Computed values

Cu₅Ni₃Pt₂ (space group C2/m) was studied in DFT (PBE) (remark: doubtful), where its density of states within about 0.2 eV of the Fermi level equals 0.653 states/eV per atom.

GaSeTeTl (space group P3m1) (-3.6% biaxial strain in the (0001) plane) was studied in PBE+D3(BJ) (remark: doubtful), where its shortest distance from Tl to its first shell of neighbours equals 2.620 Å and its longest distance from Tl to its first shell of neighbours equals 2.858 Å.

InO₆Sc₃ (space group Pm) (at 2 GPa) was studied in PET-OMAD-S+D3(BJ) (machine-learned potential), where its volume equals 12 Å³/atom.

Sn2Ge5Si5 (space group P3m1) was studied in DFT (PBE), where its formation energy equals 0.1 eV/atom.

ordered In₀.₅Ga₀.₅P₀.₅Sb₀.₅ (space group Pmm2) was studied in DFT (PBEsol), where its formation energy equals -0.1 eV/atom.

Within DFT (PBE), S₈Ti₂VZr (space group P2/m) (remark: doubtful: it includes the strain energy of another functional's geometry) is found to have a formation energy of -1.1 eV/atom.

AuH₄K₃O₄ (space group Imm2) was studied in SevenNet-l3i5 (machine-learned potential), where its lowest optical phonon at the zone centre (negative if imaginary) equals -211.0 cm⁻¹.

Within RPBE, CGe₂Si₂Sn (space group P3m1) (at 15 GPa) is found to have a density of states within about 0.4 eV of the Fermi level of 0.156 states/eV per atom.